Crystal	System	Theory	Bond length from W to the ligand's O on N [Å]	Bond length between W and the ligand's carbonyl O [Å]	Tungsten–oxo bond distance [Å]	W–OH distance [Å]
[WO2(C2H4NO2)(OH)2]− in water	distorted octahedral, singlet, ligand bound by 1 O on N and 1 carbonyl O, protonated at amide N; ligand, in any protonation state: acetohydroxamate	B3LYP-D4/C-PCM with no outer waters	2.139	2.300	1.751	1.980